First-principles data

With r2SCAN, we obtain for a neutral Pd vacancy defect (next to 8 Pd, 2 Pt and 2 V) in VPt$_2$Pd$_6$ (No. 69) (27-atom simulation cell) a density of states within about 0.4 eV of the Fermi energy of 0.943 states/eV per atom. Calculations on a neutral Ta vacancy defect (next to 4 Al, 4 Ru and 4 Ta) in Ta$_3$Ru$_2$Al (No. 123) (24-atom simulation cell) with HSEsol yield a density of states within about 0.4 eV of the Fermi energy of 0.472 states/eV per atom.